HSE06 gives the (100) surface of MoCo3Ni4 (I4/mmm) (6.9 Å film) a calculated band gap Eg of 0.00 eV.

HSE06 predicts that a (010)-oriented film of HfZr3Nb (about 14 Å thick, orientation given in the ordered crystal's axes, with scandium in place of the outermost zirconium) has a calculated band gap Eg of 0.00 eV.

MACE-MPA-0 (machine-learned potential) gives neutral interstitial hydrogen in cubic Ba3Nb4O12 (Im-3m) (38-atom host supercell, chemical potentials taken from the elemental phases) a formation energy E_f of 0.64 eV.

HSEsol gives lithium substituting for zinc in rhombohedral Sc4AuZnGa2 (R-3m) (sublattice concentration 1/4) a mean density of states in a window of roughly ±0.4 eV centred on EF of 0.433 states/eV per atom.

r2SCAN predicts that a neutral Bi vacancy in Ca2BiO4 (Fd-3m) (56-atom cell) has a mean density of states in a window of roughly ±0.4 eV centred on EF of 0.229 states/eV per atom.

HSE06 gives tetragonal Mg2HgZnS4 (I-42m) a calculated minimum direct band gap of 2.797 eV and a hole effective mass (harmonic mean over directions) of 0.497 mₑ.

optB88-vdW predicts that neutral antisite rhodium on the iridium sublattice (site 2 of 3) in orthorhombic Ir5RhAl6 (Cmmm) (36-atom supercell) has a mean density of states in a window of roughly ±0.4 eV centred on EF of 0.316 states/eV per atom.

r2SCAN gives neutral antisite iron on the iridium sublattice in tetragonal FeIr4ZnGa2 (P4/mmm) (32-atom supercell) a mean radial shift ⟨Δr⟩ of the defect's first neighbours (negative if inward) of -0.019 angstrom and a maximum host-atom displacement of 0.078 angstrom.

PBEsol predicts that a (110)-oriented film of Sr3CaZn2 (ca. 8 Å thick, outermost calcium exchanged for yttrium) has a mean density of states in a window of roughly ±0.2 eV centred on EF of 0.996 states/eV per atom.

rev-vdW-DF2 gives arsenic substituting for sulfur (site 1 of 3) in trigonal Hf2S3Se (P3m1) (sublattice concentration 1/12) a substitutional energy of 2.78 eV.

r2SCAN predicts that neutral antisite phosphorus on the vanadium sublattice (8-fold site) in hexagonal V5P3 (P63/mcm) (32-atom supercell) has a mean density of states in a window of roughly ±0.4 eV centred on EF of 0.806 states/eV per atom.

WC gives trigonal Ba3MgFe2O9 (P-3m1) a maximum atom-resolved spin moment of 2.260 μ_B.